DFT (PBEsol) predicts that Sr2Ag2ZrSe4S (space group Cm) has a ΔE_mix vs. C2/m Sr2Ag2ZrS5 and C2/m Sr2Ag2ZrSe5 of 3.499 meV atom⁻¹.